Simulation summary

Q: What does harmonic transition-state theory on RPBE//rev-vdW-DF2 give for the reaction Rh(acac)3* → Rh(CH3C(O)CC(CH3)O)(acac)2* + H* on Al/Rh-terminated RhAl(110) (acac: acetylacetonate) (remark: the reactant is unbound in this method, so this means little)?
A: The log10 of the forward rate constant in s⁻¹ (200 °C) is 4.7, the log10 of the forward rate constant in s⁻¹ (300 °C) is 6.2 and the log10 of the forward rate constant in s⁻¹ (400 °C) is 7.3.

Task: estimate the ωB97M-V/SMD//B3LYP-D4 result for the second transition state in the aqueous cleavage of the Si-N bond of Si(OSiH3)2(NH2)-NHSiH3 (a cluster model of silicon oxynitride) by OH⁻ (3 further explicit waters, etchant at 1 mol/L, associative path; at this point: H transfer).
Answer: Si-N Wiberg bond order (bond to the leaving group) 0.48, intrinsic atomic orbital charge on the central Si 1.77 e and intrinsic atomic orbital charge on the leaving N -1.05 e

Q: What does ωB97M-V//ωB97X-D3(BJ) give for the dissociation of gaseous FeH2(CO)2 into FeH2(CO) and CO (remark: not checked against measurements; a ground state's spin is unsure)?
A: The bond dissociation energy at 0 K is 1.19 eV.

Q: What does r2SCAN-D4//PBE0-D3(BJ) give for the gas-phase reaction Co(acac)(CO)2 + H2 → CoH(CO)2 + Hacac (acac: acetylacetonato) (remark: not checked against measurements; a ground state's spin is unsure)?
A: The reaction enthalpy at 298 K is 180.5 kJ/mol.

Q: What does LC-ωPBE-D3(BJ)/SMD//B3LYP-D4 give for the aqueous-phase hydrolysis of the Si-O linkage by water in the Si(OH)3-OSiH3 cluster representing SiO2 (no further explicit waters, etchant at 1 mol/L, associative path) (remark: this method missed its lab check)?
A: The Gibbs energy of the reactant complex relative to the separated reactants (25 °C) is 9.9 kJ/mol, the Gibbs energy of the first transition state relative to the separated reactants (Si-O forms, 25 °C) is 104.8 kJ/mol, the Gibbs energy of the intermediate relative to the separated reactants (adduct, 25 °C) is 100.0 kJ/mol, the Gibbs energy of the second transition state relative to the separated reactants (Si-O breaks and H transfer, 25 °C) is 142.9 kJ/mol and the Gibbs energy of the product complex relative to the separated reactants (25 °C) is 31.1 kJ/mol.

Q: What does ωB97M-V//ωB97X-D3(BJ) give for an intermediate of the gas-phase ligand exchange Ti(N(CH3)2)4 + BH3 → TiH(N(CH3)2)3 + BH2N(CH3)2 (singlet, with both the old and the new bonds) (remark: not checked against measurements)?
A: The enthalpy at 298 K relative to the separated reactants is -182.0 kJ/mol.

Task: estimate the CCSD(T)//ωB97X-D3(BJ) result for the gas-phase dissociative ionization e⁻ + RhBr4 → RhBr3⁺ + Br + 2 e⁻ (remark: not checked against measurements; a ground state's spin is unsure).
Answer: thermochemical threshold energy at 0 K 11.04 eV

Task: estimate the optB88-vdW//rev-vdW-DF2 result for Al/Ir-terminated IrAl(110) with adsorbed Al(CH3)2ClF (remark: the same calculation in rev-vdW-DF2 missed its lab check; some starts fell apart, so it may be short-lived).
Answer: formation energy (against Al(s), CH4(g), HCl(g), HF(g) and H2(g)) -2.94 eV

Q: What does rev-vdW-DF2//r2SCAN+rVV10 give for the reaction Hf(OiPr)4 → Hf(OiPr)3* + OiPr* (Hf(OiPr)4 = tetraisopropoxohafnium) at a full inhibitor layer of aniline (bound by aniline → C6H6N* + ½ H2; 5.4 per nm²), less one molecule per cell, on bare Cu(111) surface (1.48 nm² cell) (remark: not checked against measurements; from a constrained structure, not a true saddle)?
A: The transition-state energy (relative to the separated reactants) is 2.80 eV, the activation barrier (from the adsorbed state) is 3.59 eV and the shift of the transition-state energy by the inhibitor (inhibited less uninhibited surface, each at its best site) is 3.59 eV.

Q: What does RPBE give for a single Ni adatom at an A step (with a square microfacet) of Ru(0001) (remark: the same calculation in r2SCAN+rVV10 missed its lab check on barriers)?
A: The hopping barrier on the upper terrace is 0.271 eV, the hopping barrier along the step's foot is 0.686 eV, the barrier for descending the step by a hop, from its upper edge is 0.583 eV, the Ehrlich-Schwoebel barrier by a hop (descent saddle less terrace saddle) is 0.359 eV, the barrier for descending the step by exchange, from its upper edge is 0.828 eV and the Ehrlich-Schwoebel barrier by exchange (descent saddle less terrace saddle) is 0.604 eV.

Task: estimate the RPBE//r2SCAN+rVV10 result for the reaction As2(g) → As2* (adsorption of a growth species) on H-covered InP(001)-2×2 (one H on each dimer, 1.39 nm² cell) (remark: not checked against measurements).
Answer: adsorption energy (negative if bound) -0.20 eV

Task: estimate the HSE06 result for one F atom replacing one O atom in a-InGaZnO4 cooled at a rate of 3 K ps⁻¹ (at an O site originally bonded to Ga at 1.88 Å, Zn at 2.02 Å, Zn at 2.10 Å, In at 2.29 Å, Fermi level at the conduction band minimum, against ½F2 and ½O2) (remark: a learned potential made the glass; not checked against measurements; one site in one model; the ion has left its site, so it's more like an interstitial near a neutral vacancy).
Answer: formation energy (charge -1) 0.62 eV

Task: estimate the HSE06 result for amorphous Hf0.5Zr0.5O2 on amorphous SiO2 (interface 1) (remark: one small model of the interface; this method missed its lab check).
Answer: valence band offset (VBM of amorphous Hf0.5Zr0.5O2 less that of amorphous SiO2) 0.78 eV and conduction band offset (CBM of amorphous SiO2 less that of amorphous Hf0.5Zr0.5O2) 1.38 eV

Q: What does a collision-limit estimate on ωB97M(2)//PBE0-D3(BJ) give for the gas-phase reaction In(Me-amd)3 → In(Me-amd)2 + Me-amd (Me-amd: N,N'-dimethylacetamidinato) (remark: not checked against measurements)?
A: The log10 of an upper bound on the high-pressure rate constant in s⁻¹ (200 °C) is -16.4, the log10 of an upper bound on the high-pressure rate constant in s⁻¹ (300 °C) is -9.9 and the log10 of an upper bound on the high-pressure rate constant in s⁻¹ (400 °C) is -5.4.

Task: estimate the r2SCAN+rVV10 result for the 4-cation-layer unsupported (101) slab of anatase TiO2 (space group I41/amd) (2×1 cell, with 2 HF taken up on each face per 39 Å² cell) (remark: not checked against measurements).
Answer: mean bond length in cation layer 1 (counted from the surface, mean of both faces) 1.932 Å and mean bond length in cation layer 2 (counted from the surface, mean of both faces) 1.946 Å

Q: What does HSE06 on r2SCAN geometries give for an O atom (bonded to 1 In, 1 Ga and 2 Zn; 3.08 Å from the defect) at interstitial H (charge -1; as H on metal; nearest metals Zn at 1.6 Å, Zn at 1.7 Å, In at 2.6 Å, Ga at 2.9 Å and Zn at 3.2 Å) in amorphous oxide with a metal composition of In:Ga:Zn = 2:1:1 (remark: such values missed their lab check; a learned potential made the glass; usually not the lowest form at this charge; includes a lasting rearrangement of the glass; the sign means little, as η is near 1)?
A: The quadrupole coupling C_Q of ¹⁷O is -3.83 MHz.

Task: estimate the r²SCAN result for the Cu-doped Σ17(530)[001] symmetric tilt grain boundary in bcc Mo (substituting for Mo, 1.15 solute atoms per nm²).
Answer: shortest Cu-Mo distance 2.46 Å, Bader charge of the Cu solute -0.54 e and expansion normal to the boundary, relative to the clean one -0.04 Å

Task: estimate the transition-state theory on ωB97M-V//PBE0-D3(BJ) result for the gas-phase reaction MoOCl3 + SiH4 → Mo(O)HCl2 + SiH3Cl (remark: not checked against measurements).
Answer: log10 of the rate per molecule in s⁻¹ under 100 Pa of the co-reactant (200 °C) -3.6, log10 of the rate per molecule in s⁻¹ under 100 Pa of the co-reactant (300 °C) -2.6 and log10 of the rate per molecule in s⁻¹ under 100 Pa of the co-reactant (400 °C) -1.8

Task: estimate the r2SCAN on HSE06 geometries result for a Zn–vacancy defect pair (Zn_In–V_In) in bixbyite In2O3 (charge -1, spin 1/2, on the In site with 6 O at a mean 2.18 Å and the In site with 6 O at a mean 2.19 Å, about C1 symmetry, nucleus: O with 1 O at 1.31 Å and 1 In at 2.35 Å, 1.31 Å from the atom with the most spin).
Answer: quadrupole coupling eQVzz/h of ¹⁷O -13.8 MHz and net spin on the atom (in its Voronoi cell) 0.413 electrons

Task: estimate the PBE0-D3(BJ) result for gaseous Mo(CO)5(thf) (thf: tetrahydrofuran).
Answer: shortest Mo-C distance (centre to ligand) 1.953 Å, longest Mo-C distance (centre to ligand) 2.040 Å, Mo-O distance (centre to ligand) 2.285 Å, intrinsic atomic orbital charge on the central Mo 0.27 e and Bader charge on the central Mo 1.36 e

Q: What does r²SCAN give for a-HfO2/a-InGaZn4O7 interface with a nearby oxygen vacancy (0.6 Å into the amorphous InGaZn4O7 from interface 1) (remark: one site in one model; one charge is only metastable; the glass itself may hold the carrier; a nearby site is lower; a lower state of another sort isn't counted; includes a wider rearrangement of the stack; a lower structure may be missing; the same calculation in HSE06 missed its lab check)?
A: The transition level above valence band of amorphous InGaZn4O7 (+2/0) is 1.98 eV.

Task: estimate the a collision-limit estimate on ωB97M(2)//PBE0-D3(BJ) result for the gas-phase reaction WEtF5 → WF5 + Et (remark: not checked against measurements).
Answer: log10 of an upper bound on the high-pressure rate constant in s⁻¹ (200 °C) -1.5, log10 of an upper bound on the high-pressure rate constant in s⁻¹ (300 °C) 2.3 and log10 of an upper bound on the high-pressure rate constant in s⁻¹ (400 °C) 4.9

Q: What does r2SCAN+rVV10 give for polar orthorhombic (Pca21) Hf0.5Zr0.5O2 with Sc on 6.25% of the cation sites and compensating vacancies on 1.56% of the O sites ((001) film at +1% biaxial strain, one quasi-random Hf15Zr15Sc2O63 cell, single domain, axis 1 the long one and 3 along the polarization as counted from fluorite) (remark: not checked against measurements)?
A: The elastic constant C44 is 84 GPa, the elastic constant C55 is 79 GPa and the elastic constant C66 is 112 GPa.

Q: What does transition-state theory on r2SCAN+rVV10 (no better than guessing on published processes) give for the initial uptake of MoCl5 after the inhibitor acetylacetone (enol) (100 Pa; a layer with a one-molecule gap in each cell wherever it stays) on clean TiN(100) vs. a-SiO2 with 4.1 OH/nm² (precursor at 10 Pa) (remark: this method missed its lab check on sticking probabilities; first steps on ideal surfaces, not a film's selectivity; one patch of a glass that a learned potential made; the slab has a lower form; this approach missed its lab check on selectivity; uptake on SiO2 may be too low; uptake on TiN(100) may be too high)?
A: The log10 of the uptake rate on TiN(100) over that on SiO2 (250 °C) is 1.0, the log10 of the uptake rate on TiN(100) over that on SiO2 (400 °C) is 1.8 and the log10 of the uptake rate on TiN(100) over that on SiO2 (550 °C) is 2.2.